| compound | symmetry | case | method | remark | result |
|---|---|---|---|---|---|
| Ni interstitial in a-SiO2 | - | charge q = +2, EF − E_VBM = Eg/2, mean of the per-cell minimum-energy sites | r2SCAN meta-GGA | not checked against measurements; a learned potential made the glass | solution energy (against bulk Ni) 4.13 eV; solution energy (against a free Ni atom) -0.46 eV |
| Zn interstitial in a-CaMgSi2O6 | - | charge q = +2, EF − E_VBM = Eg/2, mean of the per-cell minimum-energy sites | PBEsol on r²SCAN geometries | not checked against measurements; a learned potential made the glass | solution energy (against bulk Zn) 0.23 eV; solution energy (against a free Zn atom) -1.35 eV |
| NiSi | Pnma, No. 62 | Zn replacing Ni | RPBE on r²SCAN geometries | not checked against measurements | solution energy (against bulk Zn and bulk Ni) 2.19 eV |
| amorphous SiO2 of low density | - | one triplet O2 molecule, at one cell's lowest site, centred 3.15 Å from the nearest atom of the undisturbed glass, closest contact O to O 3.11 Å | PBE0-D3(BJ) on r²SCAN+rVV10 geometries | not checked against measurements; the glass is a bond-switching model; the search can miss sites where the gas takes an electron or reacts | solution energy (from the free gas, negative if bound) -0.23 eV |